The (11-20) surface plane of rhombohedral AgBiS2 (silver bismuth sulphide) [R-3m, No. 166] (d_slab = 6.0 Å) was studied in PBE, where its E_vac − EF equals 4.45 eV.
Within revPBE, the (100) surface plane of orthorhombic ZrVP [Pnma, No. 62] (d_slab = 13.1 Å) is found to have an E_vac − EF of 4.12 eV.
A slab cut parallel to the (110) plane of MgTaN2 (approximately 9 Å thick, {100} in cubic notation, with calcium replacing the outermost magnesium) was studied in PBEsol, where its E_vac − EF equals 2.11 eV.
Within PBE, the (11-20) surface plane of hexagonal TaW2C3 [P-6m2, No. 187] (d_slab = 8.8 Å) is found to have an E_vac − EF of 4.00 eV.